Simulation summary

- NaAgSe (P4/nmm, tetragonal): r²SCAN nearest neighbours (Ag–Se) 2.80 Å, nearest neighbours (Na–Se) 2.96 Å
- BiO(NO3) (Pcca, orthorhombic): r2SCAN+rVV10 nearest neighbours (N–O) 1.20 Å, nearest neighbours (Bi–O) 2.29 Å